Calculated properties

According to DD-r²SCANH with spin-orbit coupling, In2TiBr6 in I4/m has a bandgap difference (lowest direct − fundamental, DD-r2SCANH) of 0.29 eV. According to DD-r²SCANH with spin-orbit coupling, Sr2CdP2 in Cmc2_1 has a bandgap difference (lowest direct − fundamental, DD-r2SCANH) of 0.00 eV. At the DD-r²SCANH with spin-orbit coupling level, KTeO2F in Cm shows a bandgap difference (lowest direct − fundamental, DD-r2SCANH) of 0.05 eV. At the DD-r²SCANH with spin-orbit coupling level, ilmenite-type CdTiO3 shows a bandgap difference (lowest direct − fundamental, DD-r2SCANH) of 0.10 eV. According to DD-r²SCANH with spin-orbit coupling, Sr2PtH4 in I4/mmm has a bandgap difference (lowest direct − fundamental, DD-r2SCANH) of 0.31 eV. According to DD-r²SCANH with spin-orbit coupling, PbSnO2 in P4mm has a bandgap difference (lowest direct − fundamental, DD-r2SCANH) of 1.45 eV. According to DD-r²SCANH with spin-orbit coupling, Mg2WTe2Cl4 in R3m has a bandgap difference (lowest direct − fundamental, DD-r2SCANH) of 0.00 eV. According to DD-r²SCANH with spin-orbit coupling, Li2GeTeO6 in R3 has a bandgap difference (lowest direct − fundamental, DD-r2SCANH) of 0.20 eV. At the DD-r²SCANH with spin-orbit coupling level, Li2MgSiSe4 in I-4 shows a bandgap difference (lowest direct − fundamental, DD-r2SCANH) of 0.00 eV. At the DD-r²SCANH with spin-orbit coupling level, PdSe6Cl2 in P21/c shows a bandgap difference (lowest direct − fundamental, DD-r2SCANH) of 0.02 eV. At the DD-r²SCANH level, Mg(HSO4)2·H2O in C2/c shows a bandgap difference (lowest direct − fundamental, DD-r2SCANH) of 0.06 eV. According to DD-r²SCANH with spin-orbit coupling, KSnBr5 in R32 has a bandgap difference (lowest direct − fundamental, DD-r2SCANH) of 0.10 eV. According to DD-r²SCANH, SiBO3F in R3 has a bandgap difference (lowest direct − fundamental, DD-r2SCANH) of 0.07 eV. At the DD-r²SCANH with spin-orbit coupling level, Cd2Sb2O7 in Fd-3m shows a bandgap difference (lowest direct − fundamental, DD-r2SCANH) of 0.09 eV. According to DD-r²SCANH, triclinic Mg2B2O5 has a bandgap difference (lowest direct − fundamental, DD-r2SCANH) of 0.10 eV. According to DD-r²SCANH with spin-orbit coupling, Na2Mg(SeO4)2·2H2O in P-1 has a bandgap difference (lowest direct − fundamental, DD-r2SCANH) of 0.06 eV.